Crystal; Space group; System; Functional; Remark; Result
InGaZnO4 (IGZO); P2/m; Mn_Ga, with its cations ordered, net spin 4 μB at charge 0 and 5 μB at charge -1; DD-r²SCAN; -; "mass-weighted atomic displacement between the relaxed 0 and -1 charge states 2.67 amu^½ Å; maximum displacement of any atom between the q = 0 and q = -1 geometries 0.25 angstrom"
next CO adsorbed on the (111) face of iridium with an existing adlayer of 3.9 CO/nm²; -; 1.03 nm² cell; rev-vdW-DF2; -; "net Bader charge of the adsorbate -0.12 e; adsorption-induced work function change 0.07 eV; highest harmonic wavenumber of the adsorbate 2000 cm^-1"
Cl substituting for Ru at the Σ7 (321)[-111] symmetric tilt grain boundary in CsCl-type RuAl; -; substituting for Ru 2.7 Å from the boundary plane, one solute atom per 1.00 nm²; r²SCAN; not checked against measurements; E_seg relative to a substitutional site in bulk RuAl (negative if bound) -0.69 eV
monoclinic P21/c Hf0.5Zr0.5O2 with 3.12% cation-site Sr doping and 1.56% of O sites vacant for charge compensation; -; clamped to the polar phase's (001) plane at +2% biaxial strain, in its own lowest orientation, one quasi-random Zr16Hf15SrO63 cell; HSE06 on r²SCAN+rVV10 geometries; not checked against measurements; theoretical bandgap (counting any defect levels) 5.3 eV
gaseous CuCl(NCMe); -; name: (acetonitrile)chlorocopper; ωB97M-V//ωB97X-D3(BJ); not checked against measurements; "EA_adiab 0.41 eV; VDE of the anion 1.54 eV"
aqueous-phase Si–Ge bond scission in the SiGe cluster model SiH2(GeH3)-GeH3 by HO2⁻ without O–O cleavage in the anion; -; 3 further explicit waters, etchant at 1 mol/L, associative path; ωB97M-V/C-PCM//B3LYP-D4; this method missed its lab check; "Gibbs free energy of the reactant complex relative to the separated reactants at 25 °C 29.9 kJ/mol; G_rel of the 1st TS (forming Si–O bond, 25 °C, zero at separated reactants) 25.8 kJ/mol; Gibbs energy change from the separated reactants to the first intermediate (adduct) at 25 °C 4.0 kJ/mol; G_rel of intermediate 2 after bond scission and attachment of a new group to the center (25 °C, reference: separated reactants) 18.8 kJ/mol; Gibbs free energy of TS3 (H transfer) relative to the separated reactants at 25 °C 25.5 kJ/mol; G(product complex) − G(separated reactants) at 25 °C -53.5 kJ/mol"
beta-Si3N4 (0001) with 6.0 OH and 6.0 NH groups per nm²; -; reaction O-H* + Ru(chd)(CO)3 → O-Ru(CO)3(chd·H)* (Ru(chd)(CO)3 = tricarbonyl(1,3-cyclohexadiene)ruthenium), 1.50 nm² cell, gas at 10 Pa; transition-state theory on optB88-vdW//r²SCAN+rVV10; "r2SCAN+rVV10 missed its lab check on sticking probabilities; a lower path may exist; the product can fall back, so it assumes a further step that takes 1 s; the slab has a lower form; with estimated vibrations"; "log10 of the site-normalised net rate (s⁻¹) at 150 °C, parallel reactions not considered -11.4; log10 of the site-normalised net rate (s⁻¹) at 250 °C, parallel reactions not considered -11.9; log10 of the site-normalised net rate (s⁻¹) at 350 °C, parallel reactions not considered -12.2; log10 of the site-normalised net rate (s⁻¹) at 450 °C, parallel reactions not considered -12.4"
amorphous Al2O3 film surface carrying 7.2 fluorine atoms per nm²; -; reaction Al(OCH3)2* + F* → Al vacancy + AlF(OCH3)2(g) at a top Al atom (originally bonded to 2 O and 2 F), 1.11 nm² cell; HSE06-D3(BJ)//r²SCAN+rVV10; "not checked against measurements; one patch of a glass that a learned potential made; the surface is metastable, as it has a lower form"; ΔE_des of the etch product 3.66 eV
hydroxylated β-Ga2O3(010), with 5.8 terminal OH and 5.8 bridging OH per nm², after replacing 5.8 OH per nm² by Br; -; 1.37 nm² cell; r²SCAN+rVV10; -; number of broken back bonds per cell 0.0
Ru(0001) with a quarter monolayer of atomic oxygen adsorbed at hcp hollows in a (2×2) arrangement; -; "C atom (bonded to 3 H and C; 2.4 Å above the adsorbate-free surface's top heavy atom) of intact adsorbed Si(OEt)4, coverage 0.99 per nm²"; r²SCAN ΔSCF on r²SCAN+rVV10 geometries; "not checked against measurements; the hole is probably overscreened in this small cell"; "core-level C 1s binding-energy shift (relative to C bonded to 3 H and C in gaseous Si(OEt)4, after adding the adsorbate-free surface's work function) -0.37 eV; final-state (screening) part of the C 1s shift (relative to C bonded to 3 H and C in gaseous Si(OEt)4, after adding the adsorbate-free surface's work function) -1.67 eV"
HfSiO4; I41/amd; B on Hf's site; HSE06; "a charge may not be stable; the host's gap may be too narrow; not checked against measurements"; "(+3/+2) charge transition level above the VBM 0.64 eV; (+3/+2) charge transition level below the CBM 6.58 eV; (+2/+1) charge transition level above the VBM 0.75 eV; (+2/+1) charge transition level below the CBM 6.46 eV"
volume diffusion of Zn in fcc Cu; -; -; r²SCAN; this method missed its lab check; overall diffusion activation energy (migration plus any defect formation) 1.91 eV